| compound | space group | theory | remark | formation energy per atom [eV per atom] |
|---|---|---|---|---|
| Na1 Rh1 Se2 | R$\bar{3}$m, #166 | TM | doubtful: it includes the strain energy of another functional's geometry | -0.70 |